First-principles data

1. adsorbate-free Ru (0001) facet, surface Ru atom (bonded to 9 Ru, and to Ru of the adsorbate; level with the adsorbate-free surface's top heavy atom; one of 3 alike) beside intact adsorbed (benzene)(1,3-cyclohexadiene)ruthenium, coverage 0.99 per nm²: r2SCAN on r2SCAN+rVV10 geometries (remark: partly dissociated, with a bond stretched by over 18%) ground-state QTAIM charge of Ru -0.01 e, Q_Bader of Ru (final state, incl. core-hole charge) -0.31 e